{"formula": "ScRuAl", "sg": "P4/nmm", "xc": "r2SCAN", "mean atomic volume [Å^3/atom]": 16.8}
{"formula": "orthorhombic SrLu₂O₄", "sg": "#62", "xc": "r2SCAN", "rigidity modulus [GPa]": 78, "Young's modulus (Y) [GPa]": 196}
{"formula": "orthorhombic AgCdInSe₃", "sg": "#20", "xc": "r²SCAN+rVV10", "theoretical band-gap energy [eV]": 0.50}
{"formula": "monoclinic Ca₃MgTi₈F₄₀", "sg": "#8", "xc": "PBE0", "crystallographic density Dx [g/cm3]": 2.68, "formation energy with respect to competing phases [meV atom⁻¹]": 39}